Simulation summary

According to DFT (r2SCAN), tetragonal CoPt2Ni3Si6 (cobalt platinum nickel silicide) (space group P4mm) has an a-axis length of 3.246 Å, a lattice parameter c of 14.23 Å, a density ρ of 8.785 g/cm^3, an average nearest-neighbor distance ⟨d_NN⟩ of 2.321 Å, a d_min(Co–first shell) of 2.221 Å and a longest Co bond length in the first coordination shell of 2.445 Å. At the DFT (r2SCAN) level, SrRuO3 (space group Pnma) (+2.25% shear strain between [010] and [100]) shows an electronic density of states near the Fermi level (within about 0.4 eV) of 0.822 states/eV per atom. At the rev-vdW-DF2 level, monoclinic CuMoP2Se6 (space group C2/m) shows a magnetization M of 0.02 Bohr magnetons per atom. At the MACE-MPA-0 (machine-learned potential) level, rhombohedral C2Hf3N3V2 (space group R3m) shows a bulk modulus K of 265 GPa. At the WC level, trigonal Hg2Pb4SeTe5 (space group P3m1) (remark: doubtful: the gap is so narrow that the bands may be crossed or inverted) shows a theoretical E_g^dir of 0.289 eV. At the DFT (PBEsol) level, cubic Be3PbS4 (beryllium lead sulfide) (space group P-43m) shows a density ρ of 4.056 g/cm^3, an average nearest-neighbor distance ⟨d_NN⟩ of 2.255 Å, an a-axis length of 5.294 Å and a mean distance between the lead site and the 4 closest atoms of 2.656 Å. According to MACE-MPA-0 (machine-learned potential), tetragonal Ti-Cu-Al compound Ti5Cu4Al (space group P4/mmm) has a volume per atom of 14.8 A^3/atom. At the LAK level, trigonal Bi2CsGe2K (space group P3m1) shows a volume per atom of 38.8 A^3/atom.